- the gas-phase dissociative electron attachment e⁻ + H2NCH2CH2NH2 → CH2NH2⁻ + CH2NH2, parent molecule: ethylenediamine: r2SCAN-D4//ωB97X-D3(BJ) (remark: not checked against measurements) minimum energy thermochemically required for the reaction at 0 K 3.55 eV
- electron-impact fragmentation of CH2FCF3 gas into the cation CH2FCF2⁺ and the atomic anion F⁻, parent molecule: 1,1,1,2-tetrafluoroethane: B2GP-PLYP-D3(BJ)//ωB97X-D3(BJ) (remark: not checked against measurements) minimum energy thermochemically required for the reaction at 0 K 10.24 eV
- RhF + O⁺ + 2e⁻ channel in the electron ionization of gas-phase RhOF: PBE0-D3(BJ)//ωB97X-D3(BJ) (remark: not checked against measurements) minimum energy thermochemically required for the reaction at 0 K 17.94 eV
- GeF2Br + Br⁻ channel of DEA to gaseous GeF2Br2: ωB97M-V//ωB97X-D3(BJ) (remark: not checked against measurements) minimum energy thermochemically required for the reaction at 0 K -0.06 eV
- gas-phase dissociative electron attachment e⁻ + AlH2(nBu) → AlH(nBu)⁻ + H: B2GP-PLYP-D3(BJ)//ωB97X-D3(BJ) (remark: not checked against measurements) minimum energy thermochemically required for the reaction at 0 K 2.66 eV
- the gas-phase dissociative ionization e⁻ + MoHCl4 → MoHCl3 + Cl⁺ + 2 e⁻: ωB97M-V//ωB97X-D3(BJ) (remark: not checked against measurements) minimum energy thermochemically required for the reaction at 0 K 15.17 eV
- gas-phase dissociative electron attachment e⁻ + GaMe2(tBu) → GaMe(tBu) + CH3⁻: ωB97M-V//ωB97X-D3(BJ) (remark: not checked against measurements) minimum energy thermochemically required for the reaction at 0 K 3.14 eV
- the gas-phase dissociative electron attachment e⁻ + SiH(NMe2)3 → Si(NMe2)3 + H⁻: r2SCAN-D4//ωB97X-D3(BJ) (remark: not checked against measurements) minimum energy thermochemically required for the reaction at 0 K 3.08 eV
- NbF4(C2H4)⁺ formation from gas-phase NbF5(C2H4) (e⁻ + NbF5(C2H4) → NbF4(C2H4)⁺ + F + 2e⁻): ωB97M-V//ωB97X-D3(BJ) (remark: not checked against measurements) minimum energy thermochemically required for the reaction at 0 K 12.83 eV
- the gas-phase dissociative electron attachment e⁻ + TaFCl3 → TaFCl2⁻ + Cl: ωB97M-V//ωB97X-D3(BJ) (remark: not checked against measurements) minimum energy thermochemically required for the reaction at 0 K 3.06 eV
- polar dissociation of an isolated HSCH2CH2SH molecule by electron impact to isomerized HSCH2CH2S⁺ and H⁻, parent molecule: 1,2-ethanedithiol: PBE0-D3(BJ)//ωB97X-D3(BJ) (remark: not checked against measurements) minimum energy thermochemically required for the reaction at 0 K 9.64 eV
- gas-phase dissociative electron attachment e⁻ + ZnMe(CH2tBu) → ZnMe + CH2tBu⁻: ωB97M-V//ωB97X-D3(BJ) (remark: not checked against measurements) minimum energy thermochemically required for the reaction at 0 K 2.92 eV
- gas-phase EI fragmentation pathway La(SH)3 + e⁻ → [La(SH)2]⁺ + SH + 2e⁻: ωB97M-V//ωB97X-D3(BJ) (remark: not checked against measurements) minimum energy thermochemically required for the reaction at 0 K 9.70 eV
- the gas-phase dissociative electron attachment e⁻ + FeBr2(CO)4 → FeBr(CO)4⁻ + Br: PBE0-D3(BJ)//ωB97X-D3(BJ) (remark: not checked against measurements; the double hybrid and the other functionals disagree) minimum energy thermochemically required for the reaction at 0 K -0.53 eV
- the gas-phase dissociative electron attachment e⁻ + Ru(allyl)Cl(CO)2 → Ru(allyl)(CO)2 + Cl⁻: r2SCAN-D4//ωB97X-D3(BJ) (remark: not checked against measurements) minimum energy thermochemically required for the reaction at 0 K -0.37 eV
- gas-phase dissociative ionization e⁻ + GaH2(OtBu) → GaH2 + OtBu⁺ (rearranged) + 2 e⁻: r2SCAN-D4//ωB97X-D3(BJ) (remark: not checked against measurements) minimum energy thermochemically required for the reaction at 0 K 9.80 eV
- ZrHF2⁺ formation from gas-phase ZrH2F2 (e⁻ + ZrH2F2 → ZrHF2⁺ + H + 2e⁻): r2SCAN-D4//ωB97X-D3(BJ) (remark: not checked against measurements) minimum energy thermochemically required for the reaction at 0 K 10.73 eV
- PF4 + F⁻ channel of DEA to gaseous PF5: ωB97M-V//ωB97X-D3(BJ) (remark: not checked against measurements) minimum energy thermochemically required for the reaction at 0 K 2.23 eV
- polar dissociation of an isolated Fe(CO)4(NH3) molecule to Fe(CO)3(NH3)⁻ and CO⁺ by electron impact: PBE0-D3(BJ)//ωB97X-D3(BJ) (remark: not checked against measurements; the double hybrid and the other functionals disagree) minimum energy thermochemically required for the reaction at 0 K 14.46 eV
- the gas-phase ion-pair formation e⁻ + InH2(NHtBu) → InH2⁻ + NHtBu⁺ (rearranged) + e⁻: B2GP-PLYP-D3(BJ)//ωB97X-D3(BJ) (remark: not checked against measurements) minimum energy thermochemically required for the reaction at 0 K 6.69 eV
- gas-phase dissociative ionization e⁻ + GaHEt2 → GaEt2 + H⁺ + 2 e⁻: PBE0-D3(BJ)//ωB97X-D3(BJ) (remark: not checked against measurements) minimum energy thermochemically required for the reaction at 0 K 16.89 eV
- gas-phase dissociative electron attachment e⁻ + YH(OEt)2 → Y(OEt)2 + H⁻: B2GP-PLYP-D3(BJ)//ωB97X-D3(BJ) (remark: not checked against measurements) minimum energy thermochemically required for the reaction at 0 K 2.28 eV
- gas-phase dissociative ionization e⁻ + Zn(Me-amd)2 → Zn(Me-amd)⁺ + Me-amd + 2 e⁻, Me-amd: N,N'-dimethylacetamidinato: ωB97M-V//ωB97X-D3(BJ) (remark: not checked against measurements) minimum energy thermochemically required for the reaction at 0 K 10.24 eV
- gas-phase ion-pair formation e⁻ + FeCp(OH) → Fe(OH)⁺ + Cp⁻ + e⁻: PBE0-D3(BJ)//ωB97X-D3(BJ) (remark: not checked against measurements) minimum energy thermochemically required for the reaction at 0 K 9.42 eV
- CF3O + O⁻ channel of DEA to gaseous CF3OO, parent molecule: trifluoromethylperoxyl radical: B2GP-PLYP-D3(BJ)//ωB97X-D3(BJ) (remark: not checked against measurements) minimum energy thermochemically required for the reaction at 0 K 1.05 eV
- MoCl4(NH2)⁺ formation from gas-phase MoCl5(NH2) (e⁻ + MoCl5(NH2) → MoCl4(NH2)⁺ + Cl + 2e⁻): r2SCAN-D4//ωB97X-D3(BJ) (remark: not checked against measurements) minimum energy thermochemically required for the reaction at 0 K 10.11 eV
- gas-phase dissociative electron attachment e⁻ + Nb(OEt) → Nb⁻ + OEt: r2SCAN-D4//ωB97X-D3(BJ) (remark: not checked against measurements; an atom's spin-orbit lowering may be too small; a structure keeps a stray imaginary mode) minimum energy thermochemically required for the reaction at 0 K 3.59 eV
- dissociative electron attachment to gas-phase AsCl3 yielding AsCl2⁻ + Cl: ωB97M-V//ωB97X-D3(BJ) (remark: not checked against measurements; a ground state's spin is unsure) minimum energy thermochemically required for the reaction at 0 K 1.38 eV
- polar dissociation of an isolated IrCl(CO)2 molecule to IrCl(CO)⁻ and CO⁺ by electron impact: PBE0-D3(BJ)//ωB97X-D3(BJ) (remark: not checked against measurements) minimum energy thermochemically required for the reaction at 0 K 13.50 eV
- SeOBr⁺ formation from gas-phase SeOBr2 (e⁻ + SeOBr2 → SeOBr⁺ + Br + 2e⁻): r2SCAN-D4//ωB97X-D3(BJ) (remark: not checked against measurements) minimum energy thermochemically required for the reaction at 0 K 11.16 eV
- gas-phase dissociative ionization e⁻ + Ru(allyl)Br(CO)2 → Ru(allyl)(CO)2⁺ + Br + 2 e⁻: B2GP-PLYP-D3(BJ)//ωB97X-D3(BJ) (remark: not checked against measurements) minimum energy thermochemically required for the reaction at 0 K 9.95 eV
- AsH(NH2)⁺ formation from gas-phase AsH2(NH2) (e⁻ + AsH2(NH2) → AsH(NH2)⁺ + H + 2e⁻): PBE0-D3(BJ)//ωB97X-D3(BJ) (remark: not checked against measurements) minimum energy thermochemically required for the reaction at 0 K 10.24 eV